Crystal & System & Functional & Remark & E$_{b}$ relative to 2 free F atoms (positive if bound), at fixed charge q = 0 [eV] & Total detachment energy of 2 F to free atoms, Fermi level at the conduction band edge of amorphous InGaZnO$_{4}$ [eV] \\
\hline
V_O + 2 F near the a-SiO$_{2}$/a-InGaZnO$_{4}$ interface & z = 1.2 Å into amorphous InGaZnO$_{4}$, with z = 0 at interface 2 & HSE06 hybrid DFT & one site in one model; not checked against measurements & 8.77 & 8.77 \\